Relaxed structures from a DFT study of SiCl4 adsorbed on Si-terminated IrSi(011) (axes b < a < c) precovered with 10.2 P per nm²

They can include metastable forms and reference structures, such as a clean host or a free molecule. Learned potentials proposed many of the starting structures, and made any amorphous part.

A slab (Cl4Ir48P16Si49), relaxed in rev-vdW-DF2 with the first 48 atoms held:
117
Lattice="13.176 0 0 -5.5698 11.9409 0 0 0 27.5" pbc="T T F"
Si 6.923 2.416 6
Si -0.296 2.818 6
Si 2.237 5.401 6
Si 8.194 5.803 6
Si -2.449 8.386 6
Si 3.507 8.788 6
Si 6.04 11.371 6
Si -1.179 11.774 6
Ir 0.398 0.6 6.788
Ir 4.62 2.107 6.788
Ir 8.888 3.585 6.788
Ir -0.066 5.092 6.788
Ir 4.201 6.571 6.788
Ir 8.423 8.078 6.788
Ir -0.485 9.556 6.788
Ir 3.737 11.063 6.788
Ir 6.696 0.194 7.05
Ir 10.963 1.672 7.05
Ir 2.009 3.179 7.05
Ir 6.277 4.657 7.05
Ir -2.677 6.164 7.05
Ir 1.59 7.643 7.05
Ir 5.812 9.15 7.05
Ir -3.096 10.628 7.05
Si 2.703 0.961 7.837
Si 8.66 1.364 7.837
Si 11.193 3.947 7.837
Si 3.973 4.349 7.837
Si 6.506 6.932 7.837
Si -0.713 7.334 7.837
Si 1.82 9.917 7.837
Si 7.777 10.319 7.837
Si 12.434 0.724 8.916
Si 5.215 1.126 8.916
Si 7.747 3.709 8.916
Si 0.528 4.111 8.916
Si 3.061 6.694 8.916
Si 9.018 7.096 8.916
Si -1.625 9.68 8.916
Si 4.331 10.082 8.916
Ir 10.131 0.415 9.704
Ir 1.222 1.894 9.704
Ir 5.444 3.401 9.704
Ir 9.712 4.879 9.704
Ir 0.758 6.386 9.704
Ir 5.025 7.864 9.704
Ir -3.929 9.371 9.704
Ir 0.339 10.849 9.704
Ir 3.33 0.017 10.028
Ir 7.538 1.534 10.03
Ir -1.355 3.002 10.03
Ir 2.852 4.517 10.029
Ir 7.133 5.987 10.03
Ir -1.834 7.504 10.031
Ir 2.449 8.974 10.03
Ir 6.655 10.487 10.031
Si 3.496 2.315 10.737
Si 9.553 2.656 10.733
Si -1.19 5.301 10.732
Si 4.866 5.639 10.737
Si 7.298 8.285 10.741
Si 0.18 8.626 10.73
Si 2.613 11.273 10.732
Si -4.508 11.609 10.737
Si 0.15 2.031 11.838
Si 6.022 2.49 11.838
Si 8.634 5.021 11.837
Si 1.34 5.467 11.835
Si 3.955 8.002 11.838
Si -3.352 8.457 11.838
Si -0.738 10.991 11.835
Si 5.143 11.438 11.836
Ir 6.734 0.293 12.736
Ir 11.035 1.748 12.734
Ir 2.05 3.278 12.741
Ir 6.35 4.74 12.745
Ir -2.638 6.262 12.735
Ir 1.66 7.718 12.729
Ir 5.853 9.249 12.749
Ir -3.023 10.709 12.737
Ir 4.048 1.227 12.828
Ir 8.325 2.692 12.818
Ir -0.639 4.204 12.818
Ir 3.643 5.678 12.826
Ir 7.851 7.198 12.834
Ir -1.047 8.66 12.814
Ir 3.162 10.175 12.817
Ir 7.447 11.647 12.829
Si 9.091 0.522 13.662
Si 1.755 1.003 13.676
Si 4.413 3.508 13.677
Si 10.247 3.982 13.663
Si -0.28 6.491 13.665
Si 5.556 6.974 13.683
Si 8.218 9.479 13.681
Si 0.873 9.953 13.664
P 5.449 0.738 14.633
P 11.981 0.772 14.633
P 0.757 3.728 14.632
P 7.307 3.757 14.634
P 2.604 6.745 14.627
P 9.259 6.706 14.634
P -2.063 9.73 14.625
P 4.552 9.701 14.634
P 0.674 1.692 15.666
P 5.497 2.823 15.667
P 9.19 4.66 15.658
P 0.793 5.817 15.659
P 4.453 7.662 15.668
P -3.854 8.796 15.662
P -0.195 10.635 15.659
P 4.586 11.79 15.657
Cl 7.213 6.644 17.981
Cl 6.602 9.934 17.986
Si 7.278 8.356 19.091
Cl -3.985 8.706 19.684
Cl 6.081 8.132 20.72

A slab (Cl4Ir48P16Si49), relaxed in rev-vdW-DF2 with the first 48 atoms held:
117
Lattice="13.176 0 0 -5.5698 11.9409 0 0 0 27.5" pbc="T T F"
Si 6.923 2.416 6
Si -0.296 2.818 6
Si 2.237 5.401 6
Si 8.194 5.803 6
Si -2.449 8.386 6
Si 3.507 8.788 6
Si 6.04 11.371 6
Si -1.179 11.774 6
Ir 0.398 0.6 6.788
Ir 4.62 2.107 6.788
Ir 8.888 3.585 6.788
Ir -0.066 5.092 6.788
Ir 4.201 6.571 6.788
Ir 8.423 8.078 6.788
Ir -0.485 9.556 6.788
Ir 3.737 11.063 6.788
Ir 6.696 0.194 7.05
Ir 10.963 1.672 7.05
Ir 2.009 3.179 7.05
Ir 6.277 4.657 7.05
Ir -2.677 6.164 7.05
Ir 1.59 7.643 7.05
Ir 5.812 9.15 7.05
Ir -3.096 10.628 7.05
Si 2.703 0.961 7.837
Si 8.66 1.364 7.837
Si 11.193 3.947 7.837
Si 3.973 4.349 7.837
Si 6.506 6.932 7.837
Si -0.713 7.334 7.837
Si 1.82 9.917 7.837
Si 7.777 10.319 7.837
Si 12.434 0.724 8.916
Si 5.215 1.126 8.916
Si 7.747 3.709 8.916
Si 0.528 4.111 8.916
Si 3.061 6.694 8.916
Si 9.018 7.096 8.916
Si -1.625 9.68 8.916
Si 4.331 10.082 8.916
Ir 10.131 0.415 9.704
Ir 1.222 1.894 9.704
Ir 5.444 3.401 9.704
Ir 9.712 4.879 9.704
Ir 0.758 6.386 9.704
Ir 5.025 7.864 9.704
Ir -3.929 9.371 9.704
Ir 0.339 10.849 9.704
Ir 3.331 0.017 10.031
Ir 7.539 1.532 10.029
Ir -1.356 3.003 10.03
Ir 2.852 4.519 10.031
Ir 7.135 5.988 10.029
Ir -1.835 7.502 10.03
Ir 2.446 8.972 10.029
Ir 6.655 10.489 10.03
Si 3.496 2.316 10.734
Si 9.552 2.654 10.735
Si -1.192 5.301 10.739
Si 4.867 5.641 10.73
Si 7.3 8.287 10.734
Si 0.178 8.624 10.738
Si 2.612 11.271 10.736
Si -4.507 11.611 10.734
Si 0.145 2.034 11.837
Si 6.025 2.482 11.836
Si 8.641 5.018 11.838
Si 1.336 5.472 11.838
Si 3.949 8.005 11.835
Si -3.346 8.454 11.838
Si -0.735 10.986 11.838
Si 5.14 11.443 11.837
Ir 6.737 0.292 12.74
Ir 11.036 1.753 12.741
Ir 2.049 3.276 12.734
Ir 6.348 4.733 12.73
Ir -2.635 6.265 12.747
Ir 1.664 7.722 12.739
Ir 5.852 9.249 12.735
Ir -3.024 10.705 12.739
Ir 4.047 1.22 12.821
Ir 8.328 2.691 12.822
Ir -0.638 4.211 12.829
Ir 3.641 5.675 12.814
Ir 7.85 7.19 12.819
Ir -1.042 8.663 12.831
Ir 3.164 10.18 12.826
Ir 7.443 11.648 12.819
Si 9.098 0.522 13.674
Si 1.756 0.999 13.669
Si 4.407 3.507 13.666
Si 10.244 3.987 13.674
Si -0.271 6.492 13.682
Si 5.561 6.968 13.665
Si 8.209 9.477 13.665
Si 0.872 9.958 13.676
P 5.446 0.744 14.632
P 11.989 0.772 14.632
P 0.768 3.723 14.631
P 7.294 3.758 14.626
P 2.623 6.741 14.626
P 9.244 6.714 14.637
P -2.08 9.726 14.636
P 4.566 9.694 14.632
P 0.686 1.686 15.664
P 5.483 2.831 15.66
P 9.155 4.669 15.659
P 0.831 5.803 15.665
P 4.492 7.651 15.659
P -3.909 8.804 15.659
P -0.207 10.652 15.665
P 4.609 11.779 15.664
Cl -1.282 7.748 17.942
Cl -1.397 4.441 18.382
Si -2 6.243 19.121
Cl 9.144 6.335 19.153
Cl -1.272 6.47 21.006

A slab (Cl4Ir48P16Si49), relaxed in rev-vdW-DF2 with the first 48 atoms held:
117
Lattice="13.176 0 0 -5.5698 11.9409 0 0 0 27.5" pbc="T T F"
Si 6.923 2.416 6
Si -0.296 2.818 6
Si 2.237 5.401 6
Si 8.194 5.803 6
Si -2.449 8.386 6
Si 3.507 8.788 6
Si 6.04 11.371 6
Si -1.179 11.774 6
Ir 0.398 0.6 6.788
Ir 4.62 2.107 6.788
Ir 8.888 3.585 6.788
Ir -0.066 5.092 6.788
Ir 4.201 6.571 6.788
Ir 8.423 8.078 6.788
Ir -0.485 9.556 6.788
Ir 3.737 11.063 6.788
Ir 6.696 0.194 7.05
Ir 10.963 1.672 7.05
Ir 2.009 3.179 7.05
Ir 6.277 4.657 7.05
Ir -2.677 6.164 7.05
Ir 1.59 7.643 7.05
Ir 5.812 9.15 7.05
Ir -3.096 10.628 7.05
Si 2.703 0.961 7.837
Si 8.66 1.364 7.837
Si 11.193 3.947 7.837
Si 3.973 4.349 7.837
Si 6.506 6.932 7.837
Si -0.713 7.334 7.837
Si 1.82 9.917 7.837
Si 7.777 10.319 7.837
Si 12.434 0.724 8.916
Si 5.215 1.126 8.916
Si 7.747 3.709 8.916
Si 0.528 4.111 8.916
Si 3.061 6.694 8.916
Si 9.018 7.096 8.916
Si -1.625 9.68 8.916
Si 4.331 10.082 8.916
Ir 10.131 0.415 9.704
Ir 1.222 1.894 9.704
Ir 5.444 3.401 9.704
Ir 9.712 4.879 9.704
Ir 0.758 6.386 9.704
Ir 5.025 7.864 9.704
Ir -3.929 9.371 9.704
Ir 0.339 10.849 9.704
Ir 3.329 0.016 10.031
Ir 7.538 1.533 10.03
Ir -1.355 3.002 10.031
Ir 2.853 4.517 10.028
Ir 7.133 5.987 10.029
Ir -1.834 7.505 10.03
Ir 2.449 8.973 10.03
Ir 6.656 10.488 10.03
Si 3.496 2.314 10.737
Si 9.552 2.655 10.732
Si -1.19 5.303 10.73
Si 4.865 5.639 10.737
Si 7.298 8.286 10.737
Si 0.181 8.626 10.732
Si 2.614 11.272 10.733
Si -4.508 11.608 10.741
Si 0.15 2.03 11.838
Si 6.022 2.486 11.838
Si 8.633 5.018 11.835
Si 1.341 5.47 11.835
Si 3.955 8.003 11.838
Si -3.351 8.459 11.838
Si -0.74 10.989 11.836
Si 5.145 11.439 11.837
Ir 6.734 0.291 12.733
Ir 11.035 1.749 12.735
Ir 2.052 3.28 12.736
Ir 6.349 4.736 12.741
Ir -2.639 6.26 12.728
Ir 1.664 7.719 12.735
Ir 5.856 9.251 12.744
Ir -3.023 10.706 12.749
Ir 4.046 1.224 12.829
Ir 8.325 2.69 12.818
Ir -0.64 4.204 12.814
Ir 3.646 5.679 12.828
Ir 7.85 7.194 12.826
Ir -1.047 8.659 12.817
Ir 3.165 10.175 12.817
Ir 7.449 11.65 12.834
Si 9.092 0.521 13.663
Si 1.755 1.006 13.681
Si 4.411 3.506 13.676
Si 10.246 3.982 13.665
Si -0.28 6.491 13.664
Si 5.559 6.974 13.677
Si 8.216 9.476 13.683
Si 0.875 9.952 13.662
P 5.45 0.735 14.633
P 11.978 0.777 14.634
P 0.758 3.736 14.625
P 7.303 3.754 14.632
P 2.61 6.743 14.633
P 9.257 6.704 14.627
P -2.064 9.718 14.634
P 4.561 9.702 14.633
P 0.67 1.718 15.662
P 5.493 2.818 15.666
P 9.181 4.67 15.659
P 0.789 5.811 15.659
P 4.479 7.667 15.667
P -3.87 8.767 15.668
P -0.185 10.632 15.656
P 4.583 11.79 15.658
Cl 7.226 10.848 17.988
Cl -2.708 11.681 17.982
Si -4.421 11.63 19.093
Cl 0.663 1.572 19.687
Cl -4.114 10.452 20.722

A slab (Cl4Ir48P16Si49), relaxed in rev-vdW-DF2 with the first 48 atoms held:
117
Lattice="13.176 0 0 -5.5698 11.9409 0 0 0 27.5" pbc="T T F"
Si 6.923 2.416 6
Si -0.296 2.818 6
Si 2.237 5.401 6
Si 8.194 5.803 6
Si -2.449 8.386 6
Si 3.507 8.788 6
Si 6.04 11.371 6
Si -1.179 11.774 6
Ir 0.398 0.6 6.788
Ir 4.62 2.107 6.788
Ir 8.888 3.585 6.788
Ir -0.066 5.092 6.788
Ir 4.201 6.571 6.788
Ir 8.423 8.078 6.788
Ir -0.485 9.556 6.788
Ir 3.737 11.063 6.788
Ir 6.696 0.194 7.05
Ir 10.963 1.672 7.05
Ir 2.009 3.179 7.05
Ir 6.277 4.657 7.05
Ir -2.677 6.164 7.05
Ir 1.59 7.643 7.05
Ir 5.812 9.15 7.05
Ir -3.096 10.628 7.05
Si 2.703 0.961 7.837
Si 8.66 1.364 7.837
Si 11.193 3.947 7.837
Si 3.973 4.349 7.837
Si 6.506 6.932 7.837
Si -0.713 7.334 7.837
Si 1.82 9.917 7.837
Si 7.777 10.319 7.837
Si 12.434 0.724 8.916
Si 5.215 1.126 8.916
Si 7.747 3.709 8.916
Si 0.528 4.111 8.916
Si 3.061 6.694 8.916
Si 9.018 7.096 8.916
Si -1.625 9.68 8.916
Si 4.331 10.082 8.916
Ir 10.131 0.415 9.704
Ir 1.222 1.894 9.704
Ir 5.444 3.401 9.704
Ir 9.712 4.879 9.704
Ir 0.758 6.386 9.704
Ir 5.025 7.864 9.704
Ir -3.929 9.371 9.704
Ir 0.339 10.849 9.704
Ir 3.331 0.017 10.03
Ir 7.539 1.533 10.03
Ir -1.356 3.002 10.032
Ir 2.853 4.519 10.028
Ir 7.134 5.987 10.031
Ir -1.834 7.503 10.031
Ir 2.447 8.972 10.03
Ir 6.656 10.489 10.03
Si 3.497 2.316 10.733
Si 9.552 2.654 10.736
Si -1.191 5.301 10.735
Si 4.866 5.64 10.735
Si 7.299 8.286 10.736
Si 0.179 8.624 10.736
Si 2.613 11.272 10.734
Si -4.507 11.61 10.735
Si 0.145 2.031 11.837
Si 6.026 2.486 11.837
Si 8.638 5.018 11.838
Si 1.339 5.472 11.837
Si 3.95 8.002 11.837
Si -3.349 8.454 11.837
Si -0.736 10.987 11.837
Si 5.141 11.441 11.837
Ir 6.737 0.292 12.737
Ir 11.036 1.75 12.744
Ir 2.051 3.279 12.73
Ir 6.35 4.736 12.74
Ir -2.636 6.263 12.741
Ir 1.662 7.719 12.741
Ir 5.852 9.248 12.738
Ir -3.024 10.705 12.736
Ir 4.048 1.221 12.819
Ir 8.329 2.692 12.823
Ir -0.639 4.206 12.822
Ir 3.643 5.678 12.824
Ir 7.85 7.193 12.824
Ir -1.045 8.662 12.824
Ir 3.162 10.174 12.819
Ir 7.444 11.646 12.823
Si 9.095 0.519 13.668
Si 1.758 1 13.662
Si 4.409 3.506 13.669
Si 10.246 3.985 13.673
Si -0.277 6.49 13.673
Si 5.559 6.972 13.673
Si 8.212 9.477 13.672
Si 0.872 9.956 13.671
P 5.446 0.741 14.63
P 11.988 0.767 14.636
P 0.765 3.726 14.628
P 7.3 3.755 14.634
P 2.614 6.74 14.634
P 9.25 6.712 14.634
P -2.074 9.729 14.632
P 4.562 9.697 14.63
P 0.702 1.694 15.648
P 5.483 2.822 15.662
P 9.17 4.674 15.664
P 0.8 5.802 15.665
P 4.485 7.663 15.664
P -3.887 8.798 15.665
P -0.202 10.646 15.663
P 4.588 11.77 15.658
Cl 11.344 2.483 18.125
Cl 7.119 11.357 18.351
Si 12.479 1.228 19.269
Cl 1.136 2.056 19.571
Cl 11.55 0.954 21.058

A slab (Cl4Ir48P16Si49), relaxed in rev-vdW-DF2 with the first 48 atoms held:
117
Lattice="13.176 0 0 -5.5698 11.9409 0 0 0 27.5" pbc="T T F"
Si 6.923 2.416 6
Si -0.296 2.818 6
Si 2.237 5.401 6
Si 8.194 5.803 6
Si -2.449 8.386 6
Si 3.507 8.788 6
Si 6.04 11.371 6
Si -1.179 11.774 6
Ir 0.398 0.6 6.788
Ir 4.62 2.107 6.788
Ir 8.888 3.585 6.788
Ir -0.066 5.092 6.788
Ir 4.201 6.571 6.788
Ir 8.423 8.078 6.788
Ir -0.485 9.556 6.788
Ir 3.737 11.063 6.788
Ir 6.696 0.194 7.05
Ir 10.963 1.672 7.05
Ir 2.009 3.179 7.05
Ir 6.277 4.657 7.05
Ir -2.677 6.164 7.05
Ir 1.59 7.643 7.05
Ir 5.812 9.15 7.05
Ir -3.096 10.628 7.05
Si 2.703 0.961 7.837
Si 8.66 1.364 7.837
Si 11.193 3.947 7.837
Si 3.973 4.349 7.837
Si 6.506 6.932 7.837
Si -0.713 7.334 7.837
Si 1.82 9.917 7.837
Si 7.777 10.319 7.837
Si 12.434 0.724 8.916
Si 5.215 1.126 8.916
Si 7.747 3.709 8.916
Si 0.528 4.111 8.916
Si 3.061 6.694 8.916
Si 9.018 7.096 8.916
Si -1.625 9.68 8.916
Si 4.331 10.082 8.916
Ir 10.131 0.415 9.704
Ir 1.222 1.894 9.704
Ir 5.444 3.401 9.704
Ir 9.712 4.879 9.704
Ir 0.758 6.386 9.704
Ir 5.025 7.864 9.704
Ir -3.929 9.371 9.704
Ir 0.339 10.849 9.704
Ir 3.331 0.017 10.031
Ir 7.539 1.532 10.03
Ir -1.356 3.003 10.028
Ir 2.852 4.518 10.031
Ir 7.135 5.988 10.03
Ir -1.834 7.503 10.03
Ir 2.447 8.973 10.03
Ir 6.655 10.489 10.031
Si 3.495 2.317 10.735
Si 9.552 2.655 10.735
Si -1.191 5.301 10.737
Si 4.866 5.641 10.732
Si 7.299 8.287 10.734
Si 0.179 8.625 10.737
Si 2.613 11.271 10.738
Si -4.507 11.611 10.734
Si 0.148 2.035 11.837
Si 6.026 2.483 11.836
Si 8.64 5.018 11.837
Si 1.336 5.472 11.838
Si 3.949 8.006 11.837
Si -3.346 8.456 11.837
Si -0.734 10.988 11.838
Si 5.14 11.442 11.838
Ir 6.737 0.294 12.741
Ir 11.037 1.754 12.736
Ir 2.048 3.277 12.74
Ir 6.35 4.735 12.733
Ir -2.635 6.265 12.742
Ir 1.664 7.723 12.741
Ir 5.853 9.249 12.74
Ir -3.024 10.706 12.738
Ir 4.047 1.222 12.821
Ir 8.329 2.692 12.824
Ir -0.638 4.212 12.828
Ir 3.638 5.674 12.815
Ir 7.852 7.191 12.818
Ir -1.043 8.664 12.827
Ir 3.165 10.181 12.829
Ir 7.443 11.647 12.82
Si 9.099 0.523 13.674
Si 1.755 1 13.67
Si 4.409 3.507 13.668
Si 10.245 3.988 13.673
Si -0.274 6.494 13.677
Si 5.561 6.966 13.658
Si 8.211 9.477 13.669
Si 0.873 9.959 13.676
P 5.446 0.745 14.633
P 11.988 0.774 14.63
P 0.762 3.725 14.635
P 7.298 3.759 14.63
P 2.619 6.741 14.63
P 9.247 6.714 14.633
P -2.078 9.728 14.633
P 4.565 9.694 14.637
P 4.497 7.635 15.644
P 0.682 1.683 15.662
P 5.484 2.83 15.661
P 9.167 4.676 15.663
P 0.812 5.81 15.668
P -3.894 8.797 15.663
P -0.211 10.65 15.663
P 4.612 11.793 15.665
Cl 2.486 9.528 17.936
Cl 5.771 9.616 18.588
Si 3.95 8.992 19.259
Cl 3.95 6.97 19.481
Cl 3.563 9.876 21.05
